DFT results

Compound, System, Method, Remark, "Saddle-point energy referenced to the lone neutral dangling bond, a free H2 molecule and a hole at the GaAs VBM [eV]", "E_final − [E(isolated DB⁰) + E(H2, gas) + E(h⁺ at GaAs VBM)] [eV]"
a Ga dangling bond (backed by three As) near the interface of HfO2 on GaAs(110), "1.0 Å into the GaAs from interface 1, the upper (110) face of GaAs against HfO2, total charge +1, reaction: Ga-H + H on an anion → bare Ga + H2", DFT-HSE06, one path at one site in one model; not checked against measurements, -0.56, -0.90